KFeS$_{2}$ (I$\bar{4}$2d, no. 122); r²SCAN linear response; magnon bandwidth by linear response 192 meV; Curie-Weiss temperature by linear response -1474 K; magnon speed by linear response 69.6 km/s
Cs$_{2}$NiMnCl$_{6}$ (P4/mmm, no. 123); r²SCAN linear response; magnon bandwidth by linear response 141 meV; Curie-Weiss temperature by linear response -231 K; magnon speed by linear response 16.4 km/s
α-MoCl3 (C2/m); r²SCAN linear response; magnon bandwidth by linear response 53 meV; Curie-Weiss temperature by linear response -276 K; magnon speed by linear response 21.4 km/s; mean-field Néel temperature by linear response 286 K
SnTc$_{2}$O$_{6}$ (C2/m, no. 12); r²SCAN linear response; magnon bandwidth by linear response 358 meV; Curie-Weiss temperature by linear response -1659 K; magnon speed by linear response 128.8 km/s
CaCuO2 (P4/mmm); r²SCAN linear response; magnon bandwidth by linear response 597 meV; Curie-Weiss temperature by linear response -364 K
VReF6 (P4/mmm); r²SCAN linear response; magnon bandwidth by linear response 138 meV; Curie-Weiss temperature by linear response -422 K; magnon speed by linear response 46.4 km/s
CaCu5-type GdCo$_{5}$, transition: Curie; the spins' linear response (PBE+U, then linear spin waves); magnon bandwidth by linear response 815 meV
AuRuF6 (P-1); r²SCAN linear response; magnon bandwidth by linear response 175 meV; Curie-Weiss temperature by linear response 24 K; magnon speed by linear response 22.5 km/s